Calculated properties

When Y3Rh6Si5 [Pmmn] is calculated with r2SCAN meta-GGA, the Fermi-level DOS projected onto Y 4d orbitals (per eV per Y atom) is 0.46, the Fermi-level DOS projected onto Rh 4d orbitals (per eV per Rh atom) is 0.31 and the Fermi-level DOS projected onto Si 3p orbitals (per eV per Si atom) is 0.27. When the yttrium scandium selenide Y5Sc3Se8 [R-3m, rhombohedral] is calculated with r2SCAN meta-GGA, the Y 4d PDOS per atom integrated over occupied states is 2.2, the Sc 3d PDOS per atom integrated over occupied states is 2.0, the mean energy of the filled scandium 3d states measured from the Fermi level is -3.03 eV, the Se 4p PDOS per atom integrated over occupied states is 4.7 and the mean energy of the filled selenium 4p states measured from the Fermi level is -5.31 eV. When the yttrium zirconium nitride YZr3N4 [Cmmm, orthorhombic] is calculated with r2SCAN meta-GGA, the average Bader volume per Y atom is 12.3 Å3, the average Bader volume per Zr atom is 11.7 Å3 and the average Bader volume per N atom is 13.3 Å3. When CoRhNbO6 [P42nm] is calculated with r2SCAN+U, the product of resistivity and electron mean free path along the least favourable axis is 787 ×10⁻¹⁶ Ω m² and the degree of spin polarization of the current is -100 %.